Relaxed structures from a DFT study of the etch step (*O)3Si(OSi(CH3)3) + HF(g) + NH3(g) → (*O)2SiF(OSi(CH3)3) + *OH + NH3(g) (HF breaking the Si-O back bond, with NH3 as the proton's relay) on amorphous SiO2 with 2.1 OSiMe3 and 2.1 OH per nm²

They can include metastable forms, forms that only their symmetry keeps from distorting, and reference structures, such as a clean host or a free molecule. Many lattices were held, and may come from another functional. Learned potentials proposed many of the starting structures, and made any amorphous part.

A slab (9 C, 1 F, 40 H, 1 N, 60 O and 32 Si atoms), relaxed in r2SCAN+rVV10 with the first 34 atoms held:
143
Lattice="12.0481 0 0 -0.1842 12.0409 0 0 0 30" pbc="T T F"
H 6.495 8.504 6
H 1.397 2.37 6.221
H 5.891 4.253 6.189
H 11.44 11.547 6.235
O 0.269 11.591 6.618
O 0.771 2.226 6.933
O 8.161 3.645 7.092
H 10.633 4.226 7.212
Si 6.606 3.958 7.436
Si 6.571 8.685 7.449
Si 0.771 0.764 7.654
O 7.192 10.182 7.744
H 2.94 4.14 7.884
Si 9.444 3.98 8.027
O 5.941 2.668 8.148
O 7.549 7.546 8.092
O 5.076 8.57 8.086
O 2.237 0.405 8.21
O 6.488 5.182 8.481
O 9.145 0.083 8.704
O 11.695 0.874 8.784
O 9.067 5.368 8.81
O 3.884 10.753 8.875
O 9.703 2.679 8.951
Si 7.654 6.183 8.968
Si 7.948 10.878 9.001
Si 3.326 0.06 9.346
Si 10.2 1.178 9.301
Si 4.285 9.267 9.312
O 8.806 9.659 9.647
O 2.968 8.441 9.835
O 6.863 11.426 10.101
O 5.329 9.28 10.562
O 2.308 11.819 10.685
Si 3.012 4.303 9.332
O 3.014 5.898 9.471
O 4.471 1.163 9.66
Si 5.359 2.516 9.664
O 4.38 3.748 9.99
O 1.801 3.614 10.164
O 7.295 6.475 10.508
Si 2.852 7.026 10.585
O 6.527 2.616 10.798
O 10.338 1.087 10.903
Si 9.182 9.469 11.219
O 1.411 6.806 11.297
O 11.725 3.272 11.545
O 10.66 10.022 11.473
O 4.133 7.037 11.594
O 9.04 3.165 11.746
Si 1.291 3.328 11.678
O 9.001 7.962 11.748
Si 7.094 11.496 11.703
Si 10.452 2.356 11.92
Si 4.981 8.397 11.923
Si 7.607 2.441 11.993
Si 7.666 7.055 11.961
Si 2.001 0.306 12.129
O 7.946 0.862 12.071
O 8.148 10.348 12.113
O 1.973 1.941 12.22
O 0.302 11.861 12.323
O 6.415 7.948 12.528
O 1.657 4.591 12.665
O 5.838 11.333 12.711
Si 1.138 6.141 12.758
Si 11.424 10.627 12.759
O 4.004 9.263 12.877
O 7.976 5.861 12.98
O 0.312 9.403 13.247
O 11.666 6.212 13.322
O 2.731 11.623 13.263
O 10.75 1.811 13.402
O 7.104 2.806 13.496
O 1.916 7.18 13.76
O 10.357 11.23 13.846
Si 3.365 10.291 13.956
H 7.868 10.224 14.22
Si 1.131 8.509 14.322
Si 5.937 11.322 14.361
Si 10.313 0.697 14.48
O 9.379 4.172 14.474
Si 8.581 5.592 14.459
O 8.767 1.028 14.845
Si 7.399 1.902 14.831
O 9.615 6.806 14.812
O 6.222 0.788 14.914
Si 11.218 6.599 14.877
O 2.279 9.501 14.879
O 7.154 10.367 14.857
O 4.549 10.751 14.946
H 10.169 4.153 15.037
O -0.012 7.943 15.328
O 7.372 5.581 15.543
O 11.219 0.828 15.795
H 2.084 3.576 15.8
H 7.164 4.669 15.82
O 11.61 5.349 15.811
O 7.254 2.842 16.139
H 0.65 2.654 16.26
H 7.72 8.84 16.428
H 10.409 9.815 16.453
C 1.376 3.391 16.615
H 2.406 6.493 16.555
H 1.247 10.804 16.624
H 7.368 7.264 16.719
H 4.326 2.229 16.838
H 9.061 10.866 16.915
Si 0.528 4.964 17.122
N 7.82 8.09 17.11
H 4.592 3.929 17.242
C 10.081 10.564 17.179
Si 11.219 12.029 17.226
H 1.793 0.363 17.282
H 1.934 2.947 17.444
C 1.762 6.323 17.424
H 9.231 7.7 17.386
C 0.952 11.533 17.381
H 6.311 0.105 17.589
C 4.796 2.902 17.561
F 10.177 7.377 17.58
Si 6.617 2.563 17.667
H 1.26 7.261 17.674
H 7.309 8.372 17.939
H 7.98 0.516 18.01
H 10.043 10.056 18.148
C 6.934 0.797 18.162
H 2.409 6.05 18.265
H 10.65 4.059 18.36
H 7.455 4.775 18.389
H 1.139 11.082 18.361
H 9.98 1.614 18.451
H 4.307 2.751 18.529
C 10.951 1.14 18.616
C 11.475 4.737 18.596
H 11.692 1.935 18.726
C 7.471 3.761 18.8
H 11.043 5.697 18.885
H 8.518 3.494 18.966
H 6.707 0.652 19.223
H -0.028 4.315 19.447
H 10.9 0.597 19.566
H 6.979 3.789 19.777

A slab (9 C, 1 F, 40 H, 1 N, 60 O and 32 Si atoms), relaxed in r2SCAN+rVV10 with the first 34 atoms held:
143
Lattice="12.0481 0 0 -0.1842 12.0409 0 0 0 30" pbc="T T F"
H 6.495 8.504 6
H 1.397 2.37 6.221
H 5.891 4.253 6.189
H 11.44 11.547 6.235
O 0.269 11.591 6.618
O 0.771 2.226 6.933
O 8.161 3.645 7.092
H 10.633 4.226 7.212
Si 6.606 3.958 7.436
Si 6.571 8.685 7.449
Si 0.771 0.764 7.654
O 7.192 10.182 7.744
H 2.94 4.14 7.884
Si 9.444 3.98 8.027
O 5.941 2.668 8.148
O 7.549 7.546 8.092
O 5.076 8.57 8.086
O 2.237 0.405 8.21
O 6.488 5.182 8.481
O 9.145 0.083 8.704
O 11.695 0.874 8.784
O 9.067 5.368 8.81
O 3.884 10.753 8.875
O 9.703 2.679 8.951
Si 7.654 6.183 8.968
Si 7.948 10.878 9.001
Si 3.326 0.06 9.346
Si 10.2 1.178 9.301
Si 4.285 9.267 9.312
O 8.806 9.659 9.647
O 2.968 8.441 9.835
O 6.863 11.426 10.101
O 5.329 9.28 10.562
O 2.308 11.819 10.685
Si 3.003 4.318 9.34
O 2.989 5.911 9.491
O 4.47 1.166 9.66
Si 5.354 2.523 9.664
O 4.38 3.758 9.983
O 1.803 3.634 10.189
O 7.263 6.496 10.49
Si 2.824 7.036 10.615
O 6.521 2.616 10.806
O 10.342 1.08 10.901
Si 9.197 9.459 11.214
O 1.401 6.816 11.354
O 11.72 3.276 11.544
O 10.679 10.003 11.465
O 4.129 7.045 11.601
O 9.048 3.157 11.74
Si 1.284 3.361 11.704
O 8.992 7.952 11.737
Si 7.112 11.495 11.697
Si 10.462 2.349 11.917
Si 7.655 7.051 11.94
Si 4.981 8.397 11.921
Si 7.616 2.439 11.987
Si 2.016 0.327 12.13
O 7.96 0.861 12.064
O 8.168 10.348 12.113
O 1.97 1.96 12.226
O 0.324 11.857 12.331
O 6.418 7.948 12.536
O 1.609 4.612 12.71
Si 11.466 10.598 12.744
O 5.869 11.334 12.721
Si 1.11 6.183 12.85
O 7.942 5.802 12.904
O 4.03 9.293 12.871
O 0.374 9.392 13.212
O 2.782 11.669 13.256
O 10.77 1.786 13.394
O 7.136 2.789 13.505
O 11.705 6.357 13.498
O 2.015 7.206 13.78
O 10.385 11.192 13.834
Si 3.395 10.325 13.944
H 7.878 10.216 14.128
Si 8.656 5.57 14.337
Si 1.196 8.519 14.313
O 9.46 4.163 14.417
Si 5.975 11.308 14.363
Si 10.35 0.659 14.461
O 9.599 6.843 14.634
O 8.808 0.995 14.845
Si 7.451 1.884 14.831
H 10.35 4.225 14.807
O 7.202 10.319 14.82
O 6.283 0.761 14.943
O 2.312 9.558 14.87
O 4.59 10.746 14.951
Si 11.171 6.735 15.179
O 0.109 8.052 15.398
O 7.473 5.569 15.486
O 11.713 5.283 15.747
O 11.254 0.764 15.784
H 2.093 3.404 15.792
H 7.263 4.666 15.787
H 7.783 8.795 15.983
O 7.314 2.836 16.134
H 0.629 2.539 16.256
H 7.557 7.145 16.315
H 2.535 6.3 16.484
H 10.484 9.778 16.454
C 1.376 3.256 16.606
N 7.993 8.032 16.642
H 9.027 7.828 16.688
H 1.266 10.755 16.667
H 4.353 2.224 16.792
F 10.499 7.141 16.781
H 9.098 10.798 16.921
Si 0.587 4.874 17.061
H 4.613 3.931 17.164
C 10.121 10.507 17.186
Si 11.244 11.996 17.224
H 1.815 0.318 17.314
H 1.914 2.812 17.449
C 1.899 6.163 17.366
C 0.969 11.493 17.414
C 4.819 2.912 17.505
H 6.295 0.122 17.61
Si 6.635 2.571 17.643
H 1.46 7.132 17.617
H 7.643 8.291 17.559
H 7.976 0.511 18.015
C 6.935 0.809 18.169
H 2.541 5.854 18.199
H 10.101 10.008 18.161
H 10.664 4.109 18.338
H 9.973 1.598 18.383
H 7.431 4.792 18.381
H 1.14 11.052 18.402
H 4.319 2.779 18.47
C 10.934 1.119 18.591
C 11.532 4.736 18.559
H 11.675 1.912 18.715
C 7.47 3.776 18.787
H 11.166 5.727 18.837
H 8.522 3.529 18.948
H 6.711 0.686 19.234
H 0.003 4.301 19.42
H 10.846 0.59 19.545
H 6.977 3.791 19.765

A slab (9 C, 1 F, 40 H, 1 N, 60 O and 32 Si atoms), relaxed in r2SCAN+rVV10 with the first 34 atoms held:
143
Lattice="12.0481 0 0 -0.1842 12.0409 0 0 0 30" pbc="T T F"
H 6.495 8.504 6
H 1.397 2.37 6.221
H 5.891 4.253 6.189
H 11.44 11.547 6.235
O 0.269 11.591 6.618
O 0.771 2.226 6.933
O 8.161 3.645 7.092
H 10.633 4.226 7.212
Si 6.606 3.958 7.436
Si 6.571 8.685 7.449
Si 0.771 0.764 7.654
O 7.192 10.182 7.744
H 2.94 4.14 7.884
Si 9.444 3.98 8.027
O 5.941 2.668 8.148
O 7.549 7.546 8.092
O 5.076 8.57 8.086
O 2.237 0.405 8.21
O 6.488 5.182 8.481
O 9.145 0.083 8.704
O 11.695 0.874 8.784
O 9.067 5.368 8.81
O 3.884 10.753 8.875
O 9.703 2.679 8.951
Si 7.654 6.183 8.968
Si 7.948 10.878 9.001
Si 3.326 0.06 9.346
Si 10.2 1.178 9.301
Si 4.285 9.267 9.312
O 8.806 9.659 9.647
O 2.968 8.441 9.835
O 6.863 11.426 10.101
O 5.329 9.28 10.562
O 2.308 11.819 10.685
Si 3.003 4.314 9.337
O 2.996 5.907 9.478
O 4.47 1.164 9.66
Si 5.351 2.522 9.658
O 4.378 3.755 9.986
O 1.801 3.623 10.178
O 7.284 6.486 10.498
Si 2.822 7.03 10.602
O 6.535 2.616 10.776
O 10.345 1.085 10.905
Si 9.192 9.478 11.22
O 1.386 6.801 11.316
O 10.661 10.045 11.499
O 11.726 3.272 11.556
O 4.128 7.035 11.589
O 9.051 3.164 11.744
Si 1.293 3.355 11.699
O 9.004 7.971 11.741
Si 7.102 11.506 11.696
Si 10.462 2.352 11.925
Si 7.68 7.051 11.944
Si 4.988 8.382 11.914
Si 7.613 2.448 11.968
Si 2.016 0.319 12.134
O 7.958 0.87 12.064
O 8.149 10.353 12.117
O 1.974 1.954 12.225
O 0.326 11.853 12.37
O 6.423 7.927 12.532
O 1.634 4.613 12.687
O 5.849 11.357 12.709
Si 1.105 6.179 12.819
Si 11.428 10.628 12.797
O 8.022 5.83 12.922
O 4.045 9.278 12.868
O 2.786 11.651 13.249
O 0.276 9.4 13.319
O 10.752 1.814 13.418
O 7.082 2.82 13.459
O 11.712 6.329 13.495
O 2.01 7.231 13.712
Si 3.397 10.304 13.935
O 10.345 11.251 13.872
H 7.885 10.306 14.125
Si 1.18 8.498 14.33
Si 8.686 5.575 14.377
Si 5.944 11.347 14.351
Si 10.288 0.717 14.501
O 9.444 4.145 14.471
O 9.682 6.798 14.737
Si 7.368 1.94 14.805
H 10.371 4.158 14.764
O 7.2 10.391 14.812
O 6.221 0.8 14.922
O 8.741 1.071 14.85
O 2.314 9.536 14.853
O 4.585 10.736 14.945
H 2.267 3.231 15.066
Si 11.284 6.6 15.258
O 7.461 5.632 15.473
O 0.182 7.952 15.459
O 11.943 5.126 15.643
H 7.089 4.751 15.657
H 2.982 6.04 15.764
O 11.129 0.829 15.868
H 0.982 2.324 15.87
H 8.869 7.829 15.943
H 7.601 8.973 15.919
C 1.772 3.063 16.029
O 7.167 2.941 16.051
H 10.583 9.733 16.241
H 1.413 11.172 16.223
H 7.377 7.337 16.361
N 7.998 8.157 16.419
H 2.512 2.633 16.712
Si 1.104 4.67 16.684
C 2.49 5.921 16.733
F 10.686 6.818 16.845
H 9.217 10.653 16.928
H 2.142 6.905 17.061
C 10.268 10.371 17.071
C 1.07 11.548 17.188
Si 11.305 11.918 17.187
H 1.834 0.404 17.425
H 8.224 8.396 17.38
H 9.761 3.056 17.501
H 3.241 5.575 17.453
H 7.957 0.45 17.688
Si 7.338 2.847 17.709
H 9.044 4.634 17.794
H 6.219 0.657 17.94
H 1.307 10.783 17.935
H 10.357 9.778 17.988
H 4.973 3.42 18.126
C 8.996 3.579 18.083
H 5.973 4.876 18.08
C 7.204 1.055 18.202
C 5.939 3.838 18.425
C 0.435 4.52 18.417
H 11.62 3.856 18.472
C 11.056 0.779 18.756
H 9.989 0.989 18.85
H 11.599 1.723 18.843
H 0.107 5.504 18.766
H 9.269 3.503 19.14
H 1.201 4.148 19.105
H 7.349 0.925 19.279
H 5.977 3.851 19.519
H 11.347 0.153 19.607

A slab (9 C, 1 F, 40 H, 1 N, 60 O and 32 Si atoms), relaxed in r2SCAN+rVV10 with the first 34 atoms held:
143
Lattice="12.0481 0 0 -0.1842 12.0409 0 0 0 30" pbc="T T F"
H 6.495 8.504 6
H 1.397 2.37 6.221
H 5.891 4.253 6.189
H 11.44 11.547 6.235
O 0.269 11.591 6.618
O 0.771 2.226 6.933
O 8.161 3.645 7.092
H 10.633 4.226 7.212
Si 6.606 3.958 7.436
Si 6.571 8.685 7.449
Si 0.771 0.764 7.654
O 7.192 10.182 7.744
H 2.94 4.14 7.884
Si 9.444 3.98 8.027
O 5.941 2.668 8.148
O 7.549 7.546 8.092
O 5.076 8.57 8.086
O 2.237 0.405 8.21
O 6.488 5.182 8.481
O 9.145 0.083 8.704
O 11.695 0.874 8.784
O 9.067 5.368 8.81
O 3.884 10.753 8.875
O 9.703 2.679 8.951
Si 7.654 6.183 8.968
Si 7.948 10.878 9.001
Si 3.326 0.06 9.346
Si 10.2 1.178 9.301
Si 4.285 9.267 9.312
O 8.806 9.659 9.647
O 2.968 8.441 9.835
O 6.863 11.426 10.101
O 5.329 9.28 10.562
O 2.308 11.819 10.685
Si 3.003 4.293 9.332
O 2.947 5.884 9.508
O 4.468 1.17 9.664
Si 5.36 2.524 9.664
O 4.382 3.759 9.987
O 1.805 3.537 10.128
O 7.258 6.49 10.49
Si 2.808 7.034 10.604
O 6.544 2.636 10.779
O 10.384 1.105 10.903
Si 9.191 9.462 11.225
O 1.361 6.793 11.339
O 11.742 3.331 11.572
O 4.101 7.047 11.603
O 10.669 9.993 11.565
Si 1.318 3.314 11.659
O 8.99 7.945 11.703
Si 7.117 11.512 11.703
O 9.066 3.185 11.763
Si 10.479 2.376 11.912
Si 7.647 7.058 11.945
Si 4.978 8.397 11.918
O 7.977 0.886 12.032
Si 7.619 2.464 11.98
Si 2.024 0.277 12.146
O 8.163 10.355 12.111
O 1.925 1.906 12.225
O 0.386 11.712 12.441
O 6.41 7.965 12.523
O 1.802 4.575 12.596
O 5.878 11.367 12.733
Si 1.246 6.101 12.823
O 7.914 5.835 12.93
O 4.027 9.286 12.871
Si 11.397 10.572 12.891
O 2.854 11.682 13.243
O 10.786 1.85 13.398
O 7.077 2.826 13.466
O 0.113 9.299 13.543
O 2.015 7.273 13.682
O 11.935 5.933 13.753
Si 3.439 10.337 13.947
O 10.355 11.294 13.924
H 10.186 4.485 14.025
H 7.853 10.134 14.215
Si 1.216 8.509 14.424
Si 5.992 11.363 14.382
Si 10.307 0.776 14.505
H 4.179 4.351 14.479
Si 8.467 5.803 14.475
O 9.395 4.46 14.575
O 9.2 7.222 14.704
O 8.758 1.111 14.801
Si 7.379 1.957 14.817
O 6.226 0.827 14.945
O 2.317 9.6 14.855
O 7.238 10.46 14.886
O 4.616 10.751 14.957
H 3.238 2.994 15.107
C 3.841 3.859 15.398
Si 0.16 6.167 15.384
H 1.902 0.118 15.465
O 7.26 5.634 15.553
H 3.971 7.073 15.566
H 8.996 7.685 15.579
O 0.456 7.755 15.645
H 7.034 4.705 15.724
O 1.392 5.232 15.781
O 11.135 0.984 15.856
H 4.73 3.485 15.916
O 7.268 2.922 16.099
F 11.003 5.777 16.308
H 11.257 10.027 16.389
C 1.791 0.44 16.503
Si 2.89 5.038 16.473
H 2.134 1.478 16.557
C 3.759 6.681 16.565
H 7.88 9.277 16.587
N 8.338 8.431 16.919
Si 0.02 0.317 17.049
H 4.724 6.564 17.071
H 3.179 7.431 17.112
H 2.281 11.87 17.11
H 7.616 7.779 17.208
H 10.021 3.402 17.335
C 11.298 10.609 17.313
H 8.732 0.515 17.492
Si 7.68 2.751 17.714
H 8.908 8.66 17.725
H 10.284 10.636 17.729
H 7.002 0.37 17.833
H 9.045 4.792 17.785
C 9.22 3.734 18.001
H -0.114 10.066 18.019
C 7.907 0.936 18.074
H 2.218 3.333 18.155
C 2.581 4.364 18.183
H 6.031 4.47 18.341
H -0.019 2.365 18.446
H 5.333 2.849 18.479
C 11.809 1.305 18.603
C 6.235 3.442 18.656
H 1.824 4.967 18.694
H 3.488 4.38 18.792
H 10.779 1.229 18.964
H 9.571 3.645 19.033
H 8.126 0.778 19.135
H 0.421 0.941 19.397
H 6.424 3.455 19.733

A slab (9 C, 1 F, 40 H, 1 N, 60 O and 32 Si atoms), relaxed in r2SCAN+rVV10 with the first 34 atoms held:
143
Lattice="12.0481 0 0 -0.1842 12.0409 0 0 0 30" pbc="T T F"
H 6.495 8.504 6
H 1.397 2.37 6.221
H 5.891 4.253 6.189
H 11.44 11.547 6.235
O 0.269 11.591 6.618
O 0.771 2.226 6.933
O 8.161 3.645 7.092
H 10.633 4.226 7.212
Si 6.606 3.958 7.436
Si 6.571 8.685 7.449
Si 0.771 0.764 7.654
O 7.192 10.182 7.744
H 2.94 4.14 7.884
Si 9.444 3.98 8.027
O 5.941 2.668 8.148
O 7.549 7.546 8.092
O 5.076 8.57 8.086
O 2.237 0.405 8.21
O 6.488 5.182 8.481
O 9.145 0.083 8.704
O 11.695 0.874 8.784
O 9.067 5.368 8.81
O 3.884 10.753 8.875
O 9.703 2.679 8.951
Si 7.654 6.183 8.968
Si 7.948 10.878 9.001
Si 3.326 0.06 9.346
Si 10.2 1.178 9.301
Si 4.285 9.267 9.312
O 8.806 9.659 9.647
O 2.968 8.441 9.835
O 6.863 11.426 10.101
O 5.329 9.28 10.562
O 2.308 11.819 10.685
Si 3.012 4.294 9.332
O 3.005 5.892 9.46
O 4.473 1.162 9.66
Si 5.365 2.515 9.667
O 4.384 3.747 9.991
O 1.804 3.589 10.156
O 7.317 6.437 10.529
Si 2.847 7.019 10.576
O 6.54 2.613 10.795
O 10.345 1.095 10.908
Si 9.207 9.476 11.211
O 1.409 6.788 11.29
O 10.685 10.026 11.483
O 11.742 3.261 11.574
O 4.141 7.02 11.573
Si 1.311 3.315 11.68
O 9.015 7.964 11.712
Si 7.104 11.477 11.701
O 9.046 3.164 11.782
Si 10.461 2.352 11.94
Si 4.969 8.393 11.905
Si 7.609 2.43 12.003
Si 7.671 7.083 11.962
Si 2.014 0.292 12.141
O 7.939 0.849 12.077
O 8.179 10.352 12.103
O 1.981 1.924 12.221
O 0.331 11.819 12.389
O 6.412 7.987 12.5
O 1.726 4.579 12.642
O 5.848 11.26 12.697
Si 1.183 6.118 12.762
O 3.958 9.239 12.84
Si 11.399 10.618 12.808
O 7.971 6.018 13.123
O 2.78 11.63 13.262
O 10.72 1.829 13.438
O 11.734 6.124 13.376
O 0.21 9.364 13.363
O 7.097 2.778 13.501
O 1.964 7.203 13.716
O 10.298 11.26 13.84
Si 3.366 10.272 13.935
Si 5.957 11.227 14.344
Si 1.137 8.478 14.359
H 8.016 10.348 14.392
Si 10.284 0.716 14.523
H 4.32 3.164 14.651
H 5.141 4.726 14.718
Si 8.324 6.296 14.703
Si 7.325 1.862 14.843
O 9.752 7.068 14.786
O 7.163 10.25 14.839
O 6.208 0.696 14.869
O 8.739 1.066 14.897
Si 11.266 6.529 14.912
O 2.274 9.51 14.868
O 4.581 10.632 14.931
H 3.814 7.184 15.03
H 7.194 8.201 15.174
C 4.591 3.991 15.317
O 7.192 7.252 15.379
O 0.135 7.803 15.422
O 8.518 4.928 15.486
H 7.874 4.242 15.735
H 3.667 4.456 15.672
O 11.181 0.779 15.843
H 5.258 7.141 15.82
O 11.475 5.294 15.886
N 4.266 7.347 15.926
O 7.058 2.806 16.12
H 4.178 8.336 16.136
H 10.606 9.675 16.173
H 1.377 11.095 16.561
Si 5.589 3.387 16.769
H 9.163 10.49 16.801
H 4.458 1.188 16.943
H 0.659 2.757 16.875
H 3.603 6.513 16.95
C 10.225 10.295 16.989
H 1.858 4.024 17.249
Si 11.171 11.882 17.22
H 6.603 5.552 17.443
C 0.941 11.581 17.437
H 9.635 3.393 17.515
Si 11.629 4.883 17.5
H 1.661 0.479 17.604
C 4.723 1.992 17.634
C 0.905 3.582 17.55
F 3.121 5.919 17.62
C 6.095 4.723 17.944
H 10.284 9.695 17.903
H 3.799 2.37 18.083
C 9.994 4.237 18.11
H 9.23 5.018 18.069
H 1.003 6.8 18.138
H 11.323 7.193 18.321
H 1.126 10.931 18.298
H 5.337 1.569 18.435
H 5.207 5.125 18.44
H 9.591 1.005 18.512
C 0.032 6.412 18.453
H 1.035 3.177 18.559
C 10.646 0.763 18.667
H 6.776 4.324 18.702
H 11.179 1.697 18.854
H 10.084 3.906 19.15
H 0.093 6.189 19.523
H 10.717 0.148 19.57

A slab (9 C, 1 F, 40 H, 1 N, 60 O and 32 Si atoms), relaxed in r2SCAN+rVV10 with the first 34 atoms held:
143
Lattice="12.0481 0 0 -0.1842 12.0409 0 0 0 30" pbc="T T F"
H 6.495 8.504 6
H 1.397 2.37 6.221
H 5.891 4.253 6.189
H 11.44 11.547 6.235
O 0.269 11.591 6.618
O 0.771 2.226 6.933
O 8.161 3.645 7.092
H 10.633 4.226 7.212
Si 6.606 3.958 7.436
Si 6.571 8.685 7.449
Si 0.771 0.764 7.654
O 7.192 10.182 7.744
H 2.94 4.14 7.884
Si 9.444 3.98 8.027
O 5.941 2.668 8.148
O 7.549 7.546 8.092
O 5.076 8.57 8.086
O 2.237 0.405 8.21
O 6.488 5.182 8.481
O 9.145 0.083 8.704
O 11.695 0.874 8.784
O 9.067 5.368 8.81
O 3.884 10.753 8.875
O 9.703 2.679 8.951
Si 7.654 6.183 8.968
Si 7.948 10.878 9.001
Si 3.326 0.06 9.346
Si 10.2 1.178 9.301
Si 4.285 9.267 9.312
O 8.806 9.659 9.647
O 2.968 8.441 9.835
O 6.863 11.426 10.101
O 5.329 9.28 10.562
O 2.308 11.819 10.685
Si 3.01 4.294 9.331
O 2.997 5.891 9.463
O 4.473 1.164 9.662
Si 5.366 2.517 9.67
O 4.384 3.75 9.989
O 1.805 3.586 10.156
O 7.319 6.433 10.531
Si 2.842 7.02 10.577
O 6.533 2.621 10.811
O 10.338 1.091 10.907
Si 9.207 9.473 11.21
O 1.403 6.794 11.292
O 10.692 10.012 11.469
O 11.738 3.257 11.567
O 4.136 7.02 11.574
Si 1.307 3.311 11.679
O 9.012 7.963 11.716
Si 7.107 11.476 11.701
O 9.045 3.162 11.793
Si 10.459 2.347 11.939
Si 4.965 8.393 11.904
Si 7.606 2.433 12.017
Si 7.667 7.082 11.965
Si 2.016 0.291 12.142
O 7.933 0.851 12.078
O 8.188 10.358 12.102
O 1.979 1.923 12.223
O 0.331 11.818 12.374
O 6.409 7.992 12.495
O 1.708 4.578 12.642
O 5.852 11.256 12.699
Si 1.166 6.117 12.758
O 3.953 9.238 12.839
Si 11.415 10.604 12.787
O 7.956 6.025 13.137
O 0.244 9.357 13.328
O 2.774 11.623 13.266
O 10.732 1.816 13.432
O 11.714 6.136 13.368
O 7.115 2.773 13.528
O 1.956 7.187 13.724
O 10.319 11.232 13.829
Si 3.366 10.268 13.941
Si 5.962 11.217 14.344
Si 1.14 8.475 14.351
H 8.027 10.353 14.406
Si 10.306 0.689 14.505
Si 8.28 6.337 14.72
O 9.725 7.078 14.794
O 7.166 10.234 14.834
O 6.23 0.679 14.885
O 8.757 1.012 14.872
Si 7.357 1.836 14.853
Si 11.241 6.547 14.901
O 2.277 9.5 14.876
O 4.584 10.629 14.931
H 3.774 7.022 15.004
H 7.174 8.28 15.135
O 7.162 7.333 15.352
O 0.113 7.824 15.406
O 8.417 4.993 15.554
H 5.252 7.116 15.734
O 11.206 0.755 15.822
H 7.764 4.302 15.758
O 11.456 5.319 15.884
N 4.245 7.177 15.891
H 4.115 3.333 15.968
H 4.177 1.576 16.239
O 7.143 2.757 16.152
H 4.041 8.131 16.172
H 10.578 9.679 16.209
C 4.324 2.553 16.707
H 1.346 11.009 16.69
H 9.134 10.506 16.823
H 0.542 2.735 16.868
H 3.743 6.206 16.917
C 10.195 10.309 17.016
H 1.807 3.956 17.158
Si 11.148 11.896 17.228
Si 6.021 2.733 17.428
H 3.581 2.674 17.5
C 0.853 3.56 17.515
Si 11.654 4.927 17.496
C 0.908 11.591 17.506
H 1.64 0.495 17.578
H 9.576 3.574 17.601
H 6.181 5.193 17.626
F 3.381 5.552 17.593
H 6.475 0.346 17.932
H 10.248 9.721 17.938
H 9.292 5.233 18.123
H 1.21 6.715 18.068
C 10.002 4.404 18.17
C 6.249 4.343 18.312
H 11.583 7.279 18.279
H 9.539 1.103 18.361
C 0.212 6.429 18.41
H 1.072 11.033 18.434
C 6.442 1.277 18.508
H 1.019 3.171 18.525
C 10.57 0.835 18.609
H 11.116 1.759 18.808
H 7.217 4.385 18.817
H 7.406 1.406 19.006
H 5.455 4.478 19.05
H 10.096 4.092 19.216
H 5.683 1.153 19.287
H 10.548 0.246 19.532
H 0.28 6.218 19.482
